Calculated properties

r2SCAN+rVV10 run on amorphous MoO3 with 4.1 × 10¹⁴ OH/cm² (model of Mo native oxide), MoO2Cl2 adsorbed on a full inhibitor layer of butanethiol (bound by BuSH + OH* → C4H9S* + H2O; 4.1 per nm²), less one molecule per cell,, in-plane cell area 1.46 nm² (remark: one patch of a glass that a learned potential made) finished: shortest distance from the molecule's Mo to the surface's O = 2.29 Å, height of the precursor's Mo above the undisturbed layer's top heavy atom = -3.3 Å, net Bader charge of the adsorbed molecule = -0.04 e
r2SCAN+rVV10 run on amorphous TiO2 with 4.1 OH per nm², MoOF4 adsorbed, 1.46 nm² cell (remark: one patch of a glass that a learned potential made) finished: shortest distance from the molecule's Mo to the surface's O = 2.01 Å, shortest distance from the molecule's F to the surface's Ti = 2.07 Å, elongation of the molecule's most stretched Mo-F bond on adsorption = 12 %, net Bader charge of the adsorbed molecule = -0.19 e